Calculated properties

monoclinic Mg4TeS3 [Cm] by PBEsol => formation energy -1.23 eV per atom
CuAgHPS4 [P1] by r²SCAN+D3(BJ) (remark: doubtful: it includes the strain energy of another functional's geometry) => formation energy -0.31 eV per atom
monoclinic In3Al2P5 [Cm] by PET-MAD-S 1.6 (machine-learned potential) => formation energy -0.51 eV per atom
monoclinic Ir7Rh3 [C2/m] by PET-OMat-S (machine-learned potential) => formation energy -0.02 eV per atom
monoclinic MgGe2O5 [C2/c] by r2SCAN => formation energy -2.15 eV per atom
In5NP3As [Cm] by PET-OMAD-S+D3(BJ) (machine-learned potential) => formation energy -0.06 eV per atom
orthorhombic Cs2GeF2Br3Cl [Fmm2] by HSE06 => formation energy -1.82 eV per atom
Cd2GaNO2 [Cmc21] by SevenNet-l3i5 (machine-learned potential) => formation energy -0.85 eV per atom
monoclinic La6SbBi3As2 [C2] by PET-OMAD-S (machine-learned potential) => formation energy -1.07 eV per atom
hexagonal Sc4SnBiN2 [P-6m2] by r2SCAN => formation energy -1.36 eV per atom
monoclinic Co3Pd3HfGe4 [Pm] by rMS-RPBEl (remark: doubtful: it includes the strain energy of another functional's geometry) => formation energy -0.42 eV per atom
orthorhombic Zr4Rh4In3Ga [Imm2] by PBEsol => formation energy -0.55 eV per atom
tetragonal Pt5Ag4 [I4/mmm] by PBEsol => formation energy 0.03 eV per atom
Ca4InSnGe4 [P4/m] by MS2 (remark: doubtful: it includes the strain energy of another functional's geometry) => formation energy -0.57 eV per atom
rhombohedral PdNi6 [R-3m] by LDA (remark: doubtful: it includes the strain energy of another functional's geometry) => formation energy 0.09 eV per atom
BaRhPd2Ga4 [R-3m] by HSE06 (remark: doubtful: it includes the strain energy of another functional's geometry) => formation energy -0.74 eV per atom